neutral Co atom interacting with a neutral Os atom in vacuum, lowest electronic state found, relative to the separated-atom limit / scalar-relativistic Hartree-Fock (remark: not checked against measurements; lacks spin-orbit coupling, which matters here) / E$_{int}$ at R = 1.6 Å 12.22 eV / E$_{int}$ at R = 1.8 Å 5.236 eV / E$_{int}$ at R = 2 Å 2.007 eV
amorphous InGaZnO4, In atom (bonded to 6 O; 3.40 Å from the defect) at interstitial H (charge -1; as a hydroxyl; nearest metals Zn at 2.3 Å, Ga at 2.3 Å, In at 2.6 Å, Ga at 2.7 Å and Ga at 3.2 Å) / r²SCAN (remark: not checked against measurements; a learned potential made the glass; it may ionize in a larger cell; metals trap two of the electrons, and in HSE06 such forms are almost never as stable as charge +1; includes a lasting rearrangement of the glass; without the cell's charged background, about 0.2 eV higher per unit of positive charge; with the core hole its sign may differ) / initial-state ΔBE(In 1s) vs. the In mean in the defect-free film 0.26 eV / initial-state ΔBE(In 1s) vs. the same atom without the defect -0.17 eV
Gd-doped wurtzite GaN with Gd on 8.33% of cation sites, zero pressure, one Ga$_{44}$Gd$_{4}$N$_{48}$ SQS, single-domain state / LDA (remark: the same calculation in r2SCAN+rVV10 missed its lab check) / piezoelectric strain constant d$_{33}$ 4.8 pm/V / piezoelectric strain constant d$_{31}$ -2.3 pm/V / piezoelectric strain constant d$_{15}$ -3.9 pm/V / effective thin-film piezoelectric constant d33,f, clamped in plane, along c 3.24 pm/V
Ru [P6$_{3}$/mmc, no. 194], sheared along [11$\bar{2}$$\bar{3}$] on (11$\bar{2}$2), cell otherwise free to relax / r²SCAN / volumetric strain at a shear strain of 1.4% 0.1 % / volumetric strain at a shear strain of 3.5% 0.2 % / volumetric strain at a shear strain of 7% 0.6 % / volumetric strain at a shear strain of 10.5% 1.1 % / volumetric strain at a shear strain of 14% 1.8 % / volumetric strain at a shear strain of 17.5% 2.5 %
gaseous Li(OAc), name: (acetato)lithium / B2GP-PLYP-D3(BJ)//ωB97X-D3(BJ) (remark: not checked against measurements; more diffuse functions might bind the anion more) / adiabatic EA 0.14 eV / vertical detachment energy of the anion 0.16 eV
AlMe2Cl adsorbed on bare α-quartz SiO2(0001), closed by siloxane bridges, coverage 0.70 per nm², intact / rev-vdW-DF2//r²SCAN+rVV10 (remark: not checked against measurements; counts from the monomer, though the vapour can be largely dimers) / adsorption energy, defined as E(adsorbate/surface) − E(surface) − E(free adsorbate) -0.48 eV
glassy Al$_{2}$SiO$_{5}$, one Ar atom, diffusion bottleneck of a single cell, in an Al4Si2O6 ring, centered 1.96 Å from the closest atom of the guest-free glass, closest contact d(Ar–O) = 2.55 Å / r²SCAN+rVV10 (remark: a learned potential made the glass; bonds of the glass change) / hop length d over the migration barrier 4.2 angstrom / maximum displacement of any glass atom between the initial and final states of the hop 0.4 angstrom / E$_{TS}$ − E(shallower site) for that single hop at coarser settings 1.93 eV / diffusion barrier of that individual hop from its more stable site, with coarser settings 2.25 eV
adsorbate-free Si(100) with buckled Si-Si dimers in a p(2×2) arrangement, N atom (bonded to 2 C and Al) of intact adsorbed Al(NMe2)3, surface concentration Γ = 0.85 nm⁻² / r²SCAN ΔSCF on r²SCAN+rVV10 geometries (remark: not checked against measurements) / N 1s ΔBE vs. N bonded to 2 C and Al in the gas-phase TDMAA monomer -0.08 eV / initial-state part of the N 1s shift (relative to N bonded to 2 C and Al in gaseous Al(NMe2)3) 1.17 eV / final-state (screening) part of the N 1s shift (relative to N bonded to 2 C and Al in gaseous Al(NMe2)3) -1.25 eV
RuAl [Pm$\bar{3}$m, no. 221], oxygen trapped by the aluminum vacancy, O with 2 Al and 2 Ru neighbors, one Ru leaving its site to form the antisite Ru_Al, incl. vacancy formation, μ_O from H$_{2}$O consumed and H$_{2}$ released, μ_Al from pure Al / PBEsol on rescaled r²SCAN geometries (remark: not checked against measurements) / solution energy without ZPE correction 4.69 eV / impurity solution energy after r2SCAN zero-point correction 4.46 eV
the reaction SiBrI* → SiI* + Br* on Si-terminated tetragonal WSi2(112) / rev-vdW-DF2 (remark: this method missed its lab check) / activation energy from the adsorbed reactant 0.25 eV
P21/c monoclinic phase of ZrO$_{2}$ with Sr dopants on 6.25% of cation sites and Mo co-dopants on 6.25%, σ = 0, single SQS configuration, Zr$_{28}$Sr$_{2}$Mo$_{2}$O$_{64}$ / r²SCAN+rVV10 (remark: not checked against measurements) / mean high-frequency relative permittivity 5.07
interstitial H in amorphous In-Ga-Zn oxide (In:Ga:Zn = 5:1:6), 162-atom sample no. 1 / HSE06 (relaxed in HSE06) (remark: a learned potential made the glass; not checked against measurements; the RPA puts such levels lower in energy) / conduction band minimum minus the (+1/-1) transition level from the lowest formation energy over sites in each charge state (only the hydride included for -1) -1.13 eV
a Si dangling bond (backed by two Ge and one Si) near the interface of HfO2/SiO2 on Si0.75Ge0.25(001) strained to Si, 0.6 Å into the Si0.75Ge0.25 from interface 4, the lower (001) face of Si0.75Ge0.25 against SiO2, total charge 0, reaction: Si• + H2 → Si-H + H / HISS (remark: one path at one site in one model; the released atom ends up bonded, not free; an end point may not be fully relaxed; the same calculation in HSE06 missed its lab check) / energy change from the isolated neutral dangling bond and gaseous H$_{2}$ to the initial state 0.29 eV / ΔE(∞), reactants and products each at infinite separation 1.13 eV
an NbOI2-type monolayer of NbOBr2, at +2% biaxial strain, relaxed from a polar start / r²SCAN (remark: not checked against measurements) / 2D stress along the metal-oxygen chain axis (positive if tensile) 1.83 N/m / 2D stress along the halogen-bridged axis (positive if tensile) 1.47 N/m
amorphous In-Ga-O with In:Ga = 2:1, In atom (bonded to 6 O at 2.09 to 2.47 Å), defect-free, melt-quenched sample 1 / r²SCAN with semicore states (remark: such values missed their lab check, which had only other elements; a learned potential made the glass) / ¹¹⁵In NMR quadrupolar coupling parameter C_Q -260 MHz
pristine tetragonal SrTiO$_{3}$(001) with SrO termination, etch step HBr(g) → Br (on 2 Sr) + H (on 1 O) (HBr splitting its H-Br bond, starting over Sr and O), lateral cell area of 1.21 nm² / r²SCAN+rVV10 (remark: not checked against measurements; no saddle was found) / transition-state energy relative to the initial state of the path 0.00 eV
Si•(Si₂Ge) dangling bond near the SiO$_{2}$/Si$_{0.75}$Ge$_{0.25}$(110) interface with the Si$_{0.75}$Ge$_{0.25}$ held to the Si in-plane lattice, in the Si$_{0.75}$Ge$_{0.25}$, 0.9 Å away from interface 2 / HISS (remark: one site in one model; shallow levels aren't counted) / stable defect charge at E$_{F}$ − E$_{V}$ = 0, with E$_{V}$ that of Si$_{0.75}$Ge$_{0.25}$ 1 e / stable defect charge state at E$_{F}$ = E$_{C}$ of Si$_{0.75}$Ge$_{0.25}$ 0.00 e
the reaction CH3O* → CH3* + O* on Ir(211) / RPBE//rev-vdW-DF2 (remark: not checked against measurements) / reaction energy at infinite separation of the adsorbed species -0.71 eV
the reaction Co(tmeda)* → Co(CH3N(CH3)CH2CHN(CH3)CH3)* + H* on Si-terminated CoSi2(111), tmeda: tetramethylethylenediamine / optB88-vdW//rev-vdW-DF2 (remark: this method puts whole depositions too far uphill) / reaction energy at infinite separation of the adsorbed species 0.00 eV
reaction Ti(CH3)CpCl2* → TiCpCl2* + CH3* on Al-terminated γ-TiAl(110) / r²SCAN+rVV10//rev-vdW-DF2 (remark: the same calculation in rev-vdW-DF2 missed its lab check; the barrier may be far too high, as the path may not begin at the reactant's lowest pose; DFT didn't follow the whole path; the slab's lower magnetic state isn't used) / activation energy from the adsorbed reactant 0.59 eV
ScF3(100) at its fivefold site, ligand transfer F* + Si(CH3)4 → CH3* + SiF(CH3)3, which hands CH3 to a top Sc atom (originally bonded to 5 F), 1.62 nm² cell / rev-vdW-DF2//r²SCAN+rVV10 (remark: r2SCAN+rVV10 missed its lab check on barriers; the product has a lower form) / overall activation energy with desorption included, taken as the largest climb from any state to a later one 2.31 eV
free-standing (111) slab of cubic (Fm-3m) HfO$_{2}$ with 5 cation layers, at -1.5% biaxial strain, bare, held to its symmetry / r²SCAN+rVV10 (remark: not checked against measurements; keeps its phase only while its symmetry is held) / effective coordination number (ECN) in cation layer 1 from the surface, top and bottom averaged 7.0 / effective coordination number (ECN) in cation layer 2 from the surface, top and bottom averaged 8.0 / effective coordination number (ECN) in cation layer 3 from the surface, top and bottom averaged 8.0
gaseous CoCl(CO)4 / ωB97M(2)//PBE0-D3(BJ) (remark: a ground state's spin is unsure) / E(S = 1) − E(S = 0) 180.3 kJ/mol
BSG dielectric containing four boron atoms per 15 silicon atoms (represented by Si$_{30}$B$_{8}$O$_{72}$), reaction B-O + H2O → B-OH + H-O of one molecule with one B-O bond, mean from a sample of 3 typical bonds / rev-vdW-DF2 on r²SCAN+rVV10 geometries (remark: barely checked against measurements; the glass is a bond-switching model; probably about 0.2 eV too low, to judge by coupled cluster on molecules) / transition-state energy relative to the gas-phase molecule and pristine glass 0.72 eV / reaction barrier measured from the molecule's most stable state beside the bond 1.18 eV
Al5W [P6322], W on Al's site paired with interstitial Al, lowest such form found / r²SCAN + dilute-defect thermodynamics with r²SCAN vibrations (remark: not checked against measurements) / log10 of the equilibrium defect concentration per lattice site at 400 °C in the stoichiometric crystal -42.1 / log10 c$_{eq}$ (per lattice site) at 400 °C, Al-rich by 0.2 at.% -48.9 / log10 c$_{eq}$ (per lattice site) at 400 °C, W-rich by 0.2 at.% -34.1
TiI4 adsorbed on a bare NiSi(010) slab, Pnma convention with the shortest lattice constant along b, adsorbed as the whole molecule, 0.89 per square nanometre / r²SCAN+rVV10 (remark: partly dissociated, with a bond stretched by over 18%; the thin slab distorts; the surface is metastable, as it has a lower form; at best metastable, as a reacted form is lower in r2SCAN+rVV10) / surface distortion energy 0.47 eV / ΔE$_{def}$ of the adsorbate 4.29 eV / adsorbate-slab interaction energy, excluding deformation energies -7.69 eV / adsorption energy contribution from nonlocal vdW correlation -1.00 eV / ΔZPE of adsorption 0.00 eV / harmonic wavenumber of the highest-frequency adsorbate mode 236 cm-1
rutile GeO$_{2}$, antimony atom occupying a germanium lattice site (Sb$_\text{Ge}$), defect charge +1, conc. 1E20 cm-3, w/o free-carrier scattering, directional avg. / PBEsol (partly with r²SCAN force constants) + T-matrix and Boltzmann transport (remark: the same calculation in r2SCAN missed its lab check on dopants that give free carriers; the defect's scattering is probably a little low) / suppression of the phonon thermal conductivity at 300 K 9.1 % / increase in inverse thermal conductivity at 300 K 2.2 m K/kW
GaN [P63mc], wurtzite structure, in tension along [10-10], other stresses relaxed / r²SCAN / Young's modulus E in the linear elastic regime 302 GPa
a-Si$_{3}$N$_{4}$ with 4.3 NH$_{2}$/nm² and 4.3 NH/nm², reaction Co(CO)3(NO) → Co(CO)2(NO)* + CO, cell footprint 1.16 nm², gas pressure set to 10 Pa / transition-state theory on r²SCAN+rVV10 (remark: not checked against measurements; its edge-sharing tetrahedra may be unusually reactive; one patch of a glass that a learned potential made; the slab has a lower form) / E$_{a}$ for desorption of the gaseous product (Arrhenius, 250 °C) 0.14 eV / log10 of the pre-exponential factor for product desorption in s⁻¹ at 250 °C 13.9 / 250 °C desorption rate constant of the gaseous product, as log10(k/s⁻¹) 12.6
organosilica glass (SiCOH) with equimolar CH3 and Si (model composition Si$_{22}$C$_{22}$O$_{33}$H$_{66}$), reaction Si-CH3 + HF → Si-F + CH4 of one molecule with one Si-CH3 bond, transition-state geometry for breaking one typical 1.84 Å bond joining the target Si (neighbors: 3 O, 1 C) to the leaving C (neighbors: 3 H, 1 Si, angles to this bond 110°, 111° and 112°) / r²SCAN+rVV10 (remark: the glass is a bond-switching model) / Bader charge on Si at the site of attack 3.21 e / Bader effective charge of the departing C atom -0.69 e / atoms-in-molecules (AIM) net charge of the molecule's fluorine -0.80 e / partial charge (Bader) on the transferred H 0.46 e
amorphous In-Ga-Zn oxide (In:Ga:Zn = 2:2:1), In atom (bonded to 6 O; 3.38 Å from the defect) at interstitial H (charge +1; as a hydroxyl; nearest metals Ga at 2.3 Å, Ga at 2.5 Å, Ga at 2.5 Å, In at 2.6 Å and Zn at 3.0 Å) / HSE06 on r²SCAN geometries (remark: such values missed their lab check, which had only other elements; a learned potential made the glass) / ¹¹⁵In NMR quadrupolar coupling parameter C_Q -208 MHz
gaseous Sn(CH2tBu)Cl3⁻, doublet, anion of: trichloro(neopentyl)tin / ωB97X-D3(BJ) / zero-point energy E$_{ZP}$ 4.156 eV